First-principles data

Cu3GaAl2Se6 [C2]; DFT (r2SCAN); hole polaron mass 0.74 m_e
BaMoN$_3$ [C2/m, #12]; DFT (r2SCAN); hole polaron mass 2.6 m_e
ordered Cd$_{0.5}$Zn$_{0.5}$Se [Cm, #8]; r2SCAN+rVV10 and r2SCAN; hole polaron mass 0.55 m_e
LaMoO$_4$Br [Pc, #7]; DFT (r2SCAN); hole polaron mass 4.3 m_e
Ti$_2$Ni$_2$InSb [I-42d, #122]; DFT (r2SCAN); hole polaron mass 1.5 m_e
GeAsS [Pnna, #52]; r2SCAN+rVV10 and r2SCAN; hole polaron mass 0.73 m_e
AgGaTeSe [Cc, #9]; r2SCAN+rVV10 and r2SCAN; hole polaron mass 0.28 m_e
AgCuIn$_2$S$_4$ [I-4, #82]; DFT (r2SCAN); hole polaron mass 0.92 m_e
K6CdTe4 [P63mc]; r2SCAN+rVV10 and r2SCAN; hole polaron mass 2.2 m_e
Cu2SiTe3 [Cc]; r2SCAN+rVV10 and r2SCAN; hole polaron mass 0.23 m_e
RbCu$_3$S$_2$ [C2/m, #12]; DFT (r2SCAN); hole polaron mass 1.8 m_e
scheelite-type PbMoO$_4$; DFT (r2SCAN); hole polaron mass 4.9 m_e
brookite TiO$_2$ [Pbca, #61]; DFT (r2SCAN); hole polaron mass 2.8 m_e
CuZn2AlS4 [I-42m]; DFT (r2SCAN); hole polaron mass 1.6 m_e
SrTb$_2$S$_4$ [Pnma, #62]; DFT (r2SCAN); hole polaron mass 1.8 m_e
beta-LiAsSe$_2$; DFT (r2SCAN); hole polaron mass 0.76 m_e
wurtz-kesterite Li$_2$ZnSnSe$_4$; DFT (r2SCAN); hole polaron mass 1.2 m_e
KSbP$_2$Se$_6$ [P2$_1$, #4]; r2SCAN+rVV10 and r2SCAN; hole polaron mass 3.2 m_e
Cu2CdSiSe2S2 [C2]; DFT (r2SCAN); hole polaron mass 1.0 m_e
YMoN$_3$ [P2$_1$/m, #11]; DFT (r2SCAN); hole polaron mass 1.2 m_e
BaSrV$_4$N$_8$ [P-31m, #162]; DFT (r2SCAN); hole polaron mass 3.4 m_e
C3H8ON2 [Fdd2]; r2SCAN+rVV10 and r2SCAN; hole polaron mass 7.5 m_e
ZnSnAsP [Cc, #9]; DFT (r2SCAN); hole polaron mass 0.30 m_e
Mg$_2$ZnTe$_3$ [Cc, #9]; r2SCAN+rVV10 and r2SCAN; hole polaron mass 0.90 m_e